PET-OMat-S (machine-learned potential) gives Co12ZnAl3 (P4/mmm, tetragonal) a C44 of 90.36 GPa and a Poisson's ratio (Voigt–Reuss–Hill average) of 0.374.
PBEsol gives PbSn2Se3 (P-3m1, trigonal) (-3% strain applied along the [0001] axis) a volume of 26.7 A^3/atom.
PBEsol predicts that chalcopyrite CuGaS2 (I-42d, tetragonal) has a me* of 0.13 m_e. In the lab, it shows an electron mass of 0.13 m_e (phase-shift-difference).
WC predicts that ScInAl2N4 (P3m1, trigonal) (under 3 GPa) has a calculated smallest valence-to-conduction band gap at the same k-point of 1.603 eV.